Crystal; Symmetry; Theory; Remark; Magnetic moment per atom [μB/atom]
HgCd3Te4; P-43m; r²SCANh; -; 0.0
SrLa2WO7; P21/c; HSE06; -; 0.0
MnSc2O4; Fd-3m; HSE06; -; 0.0
titanium(III) sulfide; C2/m; r²SCAN+rVV10; the magnetic order is undecided; 0.0
CuIn32As7P24; Cmm2; r²SCAN+rVV10; -; 0.0
Ca3Al2As4; C2/c; PBEsol; -; 0.0
Ba5Nb2O9(O2); C2/c; HSE06; -; 0.0
KCrZrS4; P2/m; r²SCAN+rVV10; -; 0.0
Ti6CoAs2; P-62m; r²SCAN; -; 0.0
Mg2SeS; I-42d; r²SCAN+rVV10; -; 0.0
calcium orthostannate; Pbam; r²SCANh; -; 0.0
Sc3O; P6322; PBEsol; -; 0.0
Ga16Mo7O42(SO6); Fmmm; r²SCANh; -; 0.0
La3HfSb5; P63/mcm; r²SCAN+rVV10; -; 0.0
H-type lanthanum disilicate; P-1; r²SCAN; -; 0.0
PbGe2O6; P-31m; r²SCAN; -; 0.0
CrB-type YGe; -; r²SCAN+rVV10; -; 0.0
Na2CdCl4; Pbam; r²SCAN; -; 0.0
PbCd12Zn3S16; I-43m; r²SCANh; -; 0.0
GeAsSe; Pnna; r²SCAN+D4; -; 0.0
chalcopyrite-type CuPN2; -; rev-vdW-DF2; -; 0.0
Fe3Pt2; I4/mmm; r²SCAN; -; 2.0
TiWB2; Amm2; r²SCAN; -; 0.0
SbTeI; P3m1; r²SCAN+D4; -; 0.0
Ac4AsTe3; Cmmm; r²SCAN+rVV10; -; 0.0
BaNi2Sn2; P4/nmm; r²SCAN; -; 0.0
Cs16Hg7SnI8Br24; Cm; HSE06; -; 0.0
Rb3Pt2Hg7; I4/mmm; r²SCAN+rVV10; -; 0.0
Li3Cu4Si2; P-3m1; r²SCAN; -; 0.0
BaGe2P2; P42mc; r²SCAN+rVV10; -; 0.0
Ag16ZnB15Se32; I-4; r²SCANh; -; 0.0
Zr3TaSe8; R-3m; r²SCAN; the magnetic order is undecided; 0.0